DFT-r2SCAN run on reduced-density amorphous InGaZnO4 (ρ = 5.53 g cm⁻³), Ga atom (bonded to 4 O; 3.82 Å from the defect) at an O vacancy (charge 0; the missing O was bonded to 1 In and 2 Ga; nearest metals Ga at 1.6 Å, In at 1.7 Å, Ga at 2.5 Å, Zn at 3.0 Å and Ga at 3.5 Å) (remark: not checked against measurements; a learned potential made the glass; with the core hole its sign may differ) finished: initial-state Ga 1s core-level binding energy shift relative to the Ga average in the defect-free film = 0.21 eV, initial-state Ga 1s core-level shift (CLS) from the same atom's binding energy in the pristine structure = -0.05 eV